Calculated properties

At the HSE level, Zn4S3Te (R3m) (remark: without LO-TO splitting) shows an ω_max(Γ) of 334 cm-1.

According to HSE, Ti6Ga2C (#225) has a theoretical VBM–CBM gap of 0.00 eV.

At the HSE level, Tl6WO12 (#148) (in the La6WO12 lattice) shows a theoretical minimum direct band gap of 1.361 eV.

At the r²SCAN+D3(BJ) level, β-InSe shows a lattice parameter along the a axis of 4.021 angstrom, a lattice parameter c of 16.96 angstrom, a density ρ of 5.421 g/cm^3, an average nearest-neighbor distance of 2.643 angstrom, a minimum first-shell distance around Se of 2.643 angstrom and a distance from Se to its farthest first-shell neighbor of 2.643 angstrom. Experiment gives it a = 4, c = 16.62 Å (β, exfoliated flakes, X-ray diffraction) and a density of 5.55 g/cm³ (hexagonal).

At the HSE level, ScFeO3 (#38) (in the TiFeO3 lattice) (remark: doubtful) shows a theoretical VBM–CBM gap of 2.31 eV.

According to r²SCAN+D4, K2CdThTe3S (#6) has a formation energy of -1.29 eV atom⁻¹.

According to r²SCAN+D3(BJ)-ATM, ordered Sn0.75Ge0.25O2 (#115) (at a pressure of 10 GPa) has a static dielectric constant κ of 10.9.

According to GGA-PBEsol, RbCdSbBr5Cl (P1) has a Hill shear modulus of 4.41 GPa, a polycrystalline Young's modulus (Hill) of 11.74 GPa, a maximum zone-centre vibrational frequency of the computational cell of 210.1 cm-1, an energy relative to the composition-weighted average of RbCdSbCl6 and RbCdSbBr6 in their P312 forms of -0.408 meV/atom, a Hill-averaged Poisson ratio of 0.333 and a polycrystalline longitudinal sound velocity of 2.140 km s⁻¹.

At the GGA-PBEsol level, In3Al3N2As4 (#156) shows a formation energy of -0.10 eV atom⁻¹.

At the GGA-PBEsol level, Au2AgAl (#123) shows a ρλ perpendicular to the c-axis of 9.580 10⁻¹⁶ Ω m², an out-of-plane (c-axis) ρλ product of 12.24 10⁻¹⁶ Ω m² and a Hill-averaged Poisson ratio of 0.402.

At the HSE level, Au4SiP (#166) shows a DOS near EF (about ±0.2 eV) of 0.325 states/eV per atom, a Hill shear modulus of 28.26 GPa, a polycrystalline Young's modulus (Hill) of 78.61 GPa, an elastic tensor component C11 of 156.2 GPa, an elastic tensor component C12 of 100.6 GPa and an elastic tensor component C13 of 101.7 GPa.

According to r²SCAN, cubic BAs has a lattice thermal conductivity at room temperature, averaged over x, y and z of 1432 W/(m K) and an average lattice thermal conductivity of the isotopically pure crystal at room temperature of 1688 W/(m K). In the lab, it shows a thermal conductivity of 1260 W/(m K) (zincblende, single crystal, 298 K, isotopically pure 10B, highest of many spots, time-domain thermoreflectance).

According to MS-PBEl, WNi4 (#87) has a DOS near EF (about ±0.2 eV) of 0.919 states/eV per atom.

At the WC level, NaNiCl3 (#148) shows a total magnetic moment per atom of 0.40 Bohr magnetons per atom.

According to PET-OMat-S (machine-learned potential), Mg2CdS2Se (#36) has a cell volume per atom of 25.2 Å³ per atom.

At the HISS level, Zr2AgAuZn2 (#38) shows a DOS near EF (about ±0.4 eV) of 0.486 states/eV per atom and an energy relative to the composition-weighted average of ZrAgZn and ZrAuZn in their P-6m2 forms of -1.161 meV/atom.